First-principles data

DFT-r2SCAN run on Au2InSn, (11-20) film, about 8 Å thick (on the ordered crystal's own axes), with Bi for the outermost In finished: calculated band gap E_g = 0.00 eV
vdW-DF-C09 run on NiGe₄ (101) surface (#125), 7.6 Å thin film (remark: doubtful) finished: average DOS within approximately ±0.2 eV of the Fermi level = 0.303 states/eV per atom
DFT (LDA) run on Sc₂Ni₂In (100) surface (#127), 10.6 Å thin film (remark: doubtful) finished: average DOS within approximately ±0.2 eV of the Fermi level = 0.659 states/eV per atom
HISS run on VTi₃C₃N (112̄0) surface (#160), 6.0 Å thin film (remark: doubtful: it includes the strain energy of another functional's geometry) finished: surface energy σ = 3.67 J/m²